Simulation summary

At the DFT (r2SCAN) level, FeIn (No. 123) shows a ρ_calc of 8.54 g/cm^3, an energy above the convex hull of competing phases of 236 meV atom⁻¹, an energy of cohesion of 3.30 eV atom⁻¹ and a density of states at the Fermi level of 0.11 per eV per atom.
At the hybrid DFT (HSE06) level, Cs3ZrTeBr5 (No. 65) shows a theoretical electronic band gap of 1.7 eV.
According to HSEsol, Ag3Sn5P6 (I-43m) has a theoretical minimum direct band gap of 0.92 eV, a theoretical SOC-corrected band gap of 0.88 eV, a ρ_calc of 5.84 g/cm^3 and an energy above the convex hull of competing phases of 32 meV atom⁻¹.
At the the bands' velocities (r2SCAN, with PBEsol's spin-orbit correction) level, Pd5Ag3Au4 (No. 115) (spin-orbit: if heavy) shows a r2SCAN plasma frequency of 4.17 eV.
According to HSE06 with independent particles, at long wavelengths, Bi8TiF6 (P4/nmm) has a long-wavelength birefringence in the independent-particle approximation with HSE06 bands of 0.929 and a n(0) (HSE06, IPA) of 3.39.
According to hybrid DFT (HSE06), ZnSi3P2 (I-4m2) has an enthalpy of formation of -0.2 eV atom⁻¹.
At the DFT (r2SCAN) level, NiTaN2 (C2/m) shows a G-modulus of 62 GPa and a Young modulus of 170 GPa.
At the harmonic phonons in HSE06 (as a correction to r2SCAN's) level, rutile GeO2 (P42/mnm) (element: Ge) shows a HSE06-calculated single-axis √⟨u²⟩ of Ge at T = 0 K of 0.0314 Å and a HSE06-calculated single-axis √⟨u²⟩ of Ge at T = 298 K of 0.049 Å.
According to hybrid DFT (HSE06), delafossite cuprous ferrite (No. 166) has a theoretical minimum direct band gap of 2.13 eV.
According to r2SCANh, Cs2LuGaO4 (No. 1) has a theoretical minimum direct band gap of 4.05 eV, a ρ_calc of 5.46 g/cm^3 and an energy above the convex hull of competing phases of 39 meV atom⁻¹.
At the DFT (r2SCAN) level, tetragonal pentatungsten trisilicide shows a G-modulus of 137 GPa and a Young modulus of 354 GPa.
At the DFT (r2SCAN) level, the (01-15) face of Ni3Be2Si2 (No. 160) (ISPIN = 1) shows a specific surface energy of 1.7 J/m2.
According to DFT (r2SCAN), BaSbTe3 (No. 19) (temperature: 900, carriers: holes, doping: 19) has an AMSET-calculated p-type mobility at 900 K along the axis with the second-highest mobility of 3 cm²/(V s), a fraction of hole scattering due to polar phonons in the pure crystal at 900 K of 95 %, an inverse hole lifetime due to polar phonons in the impurity-free crystal at 900 K of 411.6 per ps, a hole mobility at p = 10¹⁹ cm⁻³ and 900 K (AMSET) of 3 cm²/(V s), a p-type conductivity at p = 10¹⁹ cm⁻³ and 900 K (AMSET) of 5 S/cm and a peak thermoelectric power factor (PF) for holes along the most favorable axis calculated with AMSET at 900 K of 7.6 μW/(cm K²).
At the hybrid DFT (HSE06) level, BaLaInSe4 (No. 4) shows a theoretical minimum direct band gap of 2.39 eV.
At the r2SCAN+rVV10 level, Ag3AlTe3 (No. 20) shows an average volume per atom of 28 Å3/atom.
According to DFT (r2SCAN), Co15Al13 (No. 148) has a ρ_calc of 6.45 g/cm^3, an energy above the convex hull of competing phases of 24 meV atom⁻¹, an energy of cohesion of 4.67 eV atom⁻¹ and a density of states at the Fermi level of 0.46 per eV per atom.